near-interface H interstitial in Al2O3/Si(001), 0.5 Å into the amorphous Al2O3 from interface 1, the upper (001) face of Si against Al2O3, bonded to 1 O at charge +1, bonded to 1 Al at charge -1
functional: TASK
remark: one site in one model; a metastable level in HSE06; its rebonding leaves an atom further out short of a bond; the same calculation in HSE06 missed its lab check
transition level above valence band of Si (0/-1): 0.95 eV

a-Ga-Zn-O (cation ratio Ga:Zn = 1:1), Zn atom (bonded to 4 O at 1.88 to 2.12 Å), pristine, quenched model 6
functional: HSE06 on r2SCAN geometries
remark: such values missed their lab check; a learned potential made the glass
quadrupole coupling C_Q of ⁶⁷Zn: 26.8 MHz

Hf(HN(CH3)2)(N(CH3)2)2(NH2)Cp adsorbed on Hf/N-terminated HfN(100)
functional: rev-vdW-DF2
remark: this method missed its lab check
formation energy (against Hf(s), CH4(g), NH3(g) and H2(g)): 5.40 eV

adsorbate-free cubic-phase TaN(100) with structural distortion, C atom (bonded to 3 H and C; one of 3 alike) of intact adsorbed AlEt3, at a coverage of 0.65/nm²
functional: r2SCAN on r2SCAN+rVV10 geometries
remark: the thin slab distorts; the surface is metastable, as it has a lower form
Bader charge of C (ground state): 0.06 e
Bader charge of C (with the core hole, counting its charge): -1.09 e
adsorbate's gain of Bader electrons with the core hole (which overstates the charge transfer): 0.40
range of the initial-state C 1s shifts over the like atoms (highest less lowest): 0.36 eV

amorphous InGaZnO4 of low density (5.53 g/cm³), O atom (neighbours Ga at 1.86 Å (which has 4 O), Zn at 2.01 Å (3 O), Zn at 2.04 Å (4 O), In at 2.56 Å (6 O); 2.45 Å from the defect) at an O vacancy (charge +2; the missing O was bonded to 2 Ga and 2 Zn; nearest metals Zn at 2.1 Å, Ga at 2.3 Å, Ga at 2.4 Å, Zn at 2.4 Å and Ga at 2.9 Å)
functional: r2SCAN with half a core hole
remark: such values missed their lab check; a learned potential made the glass
shift of the onset of the O K-edge absorption (relative to the same atom without the defect): -0.77 eV
shift of the centroid of the O K-edge absorption (relative to the same atom without the defect): -0.26 eV

the transition state of the gas-phase ligand exchange WCl6 + Al(N(CH3)2)3 → W(N(CH3)2)Cl5 + Al(N(CH3)2)2Cl, singlet path, step 2 of 2
functional: ωB97X-D3(BJ)
W-Cl distance (bond that the reaction breaks): 2.59 Å
W-Cl Mayer bond order (bond that the reaction breaks): 0.60
Al-N distance (bond that the reaction breaks): 1.98 Å
Al-N Mayer bond order (bond that the reaction breaks): 0.57
W-N distance (bond that the reaction forms): 2.34 Å
W-N Mayer bond order (bond that the reaction forms): 0.61

a-In-Zn-O (cation ratio In:Zn = 1:3), O atom (bonded to 2 In and 2 Zn; 3.48 Å from the defect) at interstitial H (charge +1; as a hydroxyl; nearest metals Zn at 2.4 Å, Zn at 2.5 Å, In at 2.6 Å, In at 2.7 Å and In at 2.7 Å)
functional: r²SCAN
remark: such values missed their lab check; a learned potential made the glass
quadrupole coupling C_Q of ¹⁷O: -2.45 MHz
field-gradient asymmetry η: 0.49

alpha-quartz SiO2 [P3221], Ag on Si's site, net spin 1 μB at charge -2 and 0 μB at charge -3, in a metastable form at charge -3
functional: HSE06
remark: an unsure charge correction; one vibration describes it poorly; such values missed their lab check
Huang Rhys factor (charge -2, from the geometry of charge -3): 70
effective phonon energy (charge -2, along the -2/-3 configuration coordinate): 21 meV
Huang Rhys factor (charge -3, from the geometry of charge -2): 40
effective phonon energy (charge -3, along the -2/-3 configuration coordinate): 31 meV

amorphous In-Ga-Zn oxide (In:Ga:Zn = 3:2:1), O atom (bonded to 1 In, 1 Ga and 2 Zn; 2.81 Å from the defect) at an O vacancy with one H 2.8 Å away (charge -1; as H on metal; the missing O was bonded to 4 In; the metals nearest to the vacant site are In at 1.7 Å, In at 2.0 Å, In at 2.2 Å, In at 2.4 Å and Ga at 3.4 Å)
functional: HSE06 on r2SCAN geometries
remark: such values missed their lab check; a learned potential made the glass; it may ionize in a larger cell; metals trap two of the electrons, and in HSE06 such forms are almost never as stable as charge +1
quadrupole coupling C_Q of ¹⁷O: 3.78 MHz

bare Al(111), ordered monolayer of the amine C18H39N (R-NH2 → RNH2*, R = octadecyl), 4.15 molecules per nm², 2 per cell
functional: rev-vdW-DF2
remark: not checked against measurements; a thicker slab binds a little more weakly
reaction energy per molecule (from the uncoated surface and the gas, negative if favourable): -2.12 eV
reaction energy per area (from the uncoated surface and the gas, negative if favourable): -8.8 eV/nm²

oxygen vacancy in 1:1:2 amorphous In-Ga-Zn oxide (In:Ga:Zn cation ratio), 162-atom cell, configuration 8, Fermi energy at the conduction band edge, ½O2 reference
functional: HSE06 (relaxed in HSE06)
remark: a learned potential made the glass; not checked against measurements; corrected for the glass's own relaxation
formation energy at the most stable site (charge +2): 2.42 eV

N2H4 adsorbed on Ru(0001) precovered with 1.3 dmbd per nm², 1.59 nm² cell, dmbd: 2,3-dimethylbutadiene
functional: RPBE//rev-vdW-DF2
remark: the same calculation in rev-vdW-DF2 missed its lab check on clean surfaces
adsorption energy (negative if bound): -0.51 eV

wurtzite zinc(II) oxide, Ni at the Zn position (NiZn), total spin moment of 3 μB in the +1 charge state and 2 μB in the 0 charge state
functional: HSE06
remark: such barriers missed their lab check, and real ones can be far lower
Marcus capture barrier (electron capture at charge +1): 0.10 eV
Marcus capture barrier (hole capture at charge 0): 0.00 eV

a 5-atom Rh cluster on Si(111), with one CH3 on each top Si atom, lowest flat-lying form
functional: r2SCAN+rVV10
remark: an atom lies within the surface; the lowest form lies wholly beneath the top layer; the flat form isn't level
shortest Rh-Rh distance within the cluster: 2.75 Å
shortest distance to a surface Si atom: 2.28 Å
net Hirshfeld spin moment on the cluster: 0.0 μB
adhesion energy against the free cluster frozen in this shape (positive if bound): 20.58 eV

calcium fluoride (CaF2) [Fm-3m, #225], H at an interstitial site paired with Y at the Ca position (H_i–Y_Ca), minimum-energy configuration at every charge state
functional: HSE06
remark: not checked against measurements
lowest principal value of the elastic dipole (positive if it expands the crystal) (charge 0): 0.5 eV
middle principal value of the elastic dipole (positive if it expands the crystal) (charge 0): 1.8 eV
highest principal value of the elastic dipole (positive if it expands the crystal) (charge 0): 1.8 eV

NiSi(010) (clean surface, Pnma indexing, b = shortest axis), C atom (bonded to 3 H and B) of intact adsorbed BMe3, at a coverage of 0.89/nm²
functional: RPBE ΔSCF on r2SCAN+rVV10 geometries
remark: its lab check passed, but had no case like this; the thin slab distorts; the surface is metastable, as it has a lower form
core-level C 1s binding energy (from the Fermi level, calibrated to one measured line): 283.72 eV

regular Si-Si bond with added H and F near the interface of Si4O5N2 on Si(001), distance from interface 1 into the Si: 1.0 Å
functional: r²SCAN
remark: one site in one model; not checked against measurements
binding energy (positive if bound) relative to a free H atom and a free F atom (charge +2 before and after): 8.45 eV
binding energy (positive if bound) relative to a free H atom and a free F atom (charge 0 before and after): 7.26 eV
binding energy (positive if bound) relative to a free H atom and a free F atom (Fermi level at the VBM of Si): 7.26 eV
binding energy (positive if bound) relative to a free H atom and a free F atom (Fermi level at mid-gap of Si): 7.26 eV
binding energy (positive if bound) relative to a free H atom and a free F atom (Fermi level at the CBM of Si): 7.26 eV

Si₂Ge≡Ge• centre near the SiO2/relaxed Si0.5Ge0.5(001) interface, 0.5 Å into the Si0.5Ge0.5 from interface 2, total charge 0, reaction: Ge-H + HF → Ge-F + H2
functional: HSE06
remark: one path at one site in one model; not checked against measurements
forward barrier: 1.55 eV

Ti2AlN [P6_3/mmc, #194], Ir at an interstitial site (Ir_i)
functional: r²SCAN
remark: not checked against measurements
solution energy (against bulk Ir): 0.62 eV

the transition state of the gas-phase protolysis WF6 + CH3SH → W(CH3S)F5 + HF, singlet path
functional: ωB97X-D3(BJ)
H-F distance (forming bond): 1.13 Å
H-F Mayer bond order (forming bond): 0.47

wurtzite-structure GaN containing 12.5 at.% magnesium and 4.17 at.% tungsten relative to total cations, zero stress, one Ga40Mg6W2N48 special quasirandom structure (SQS)
functional: r2SCAN+rVV10
density: 5.919 g/cm³
effective polar phonon frequency (perpendicular to c): 521 cm-1
effective polar phonon frequency (along c): 485 cm-1

amorphous In-Ga-Zn-O (In:Ga:Zn = 2:1:2), Ga atom (bonded to 4 O at 1.81 to 1.86 Å), pristine, quenched model 6
functional: HSE06 on r2SCAN geometries
remark: such values missed their lab check; a learned potential made the glass
quadrupole coupling C_Q of ⁷¹Ga: -12.6 MHz

cubic gallium(III) arsenide, missing As atom paired with Zn at the Ga position (VAs–ZnGa), total magnetic moment 0 μB for q = 0 and 1 μB for q = -1, metastable configuration at q = 0
functional: HSE06
remark: one charge is never the lowest (negative U)
mass-weighted displacement ΔQ between the charge states (0/-1): 5.48 amu^½ Å
largest displacement of an atom between the charge states (0/-1): 0.60 Å

interstitially incorporated La in amorphous Ta2N, relaxation started from the biggest holes in the network, averaged over sites
functional: r²SCAN
remark: this method missed its lab check; a learned potential made the glass; other atoms move most in some hops; single hops understate the barrier to diffusion
barrier of the easiest single hop: 2.06 eV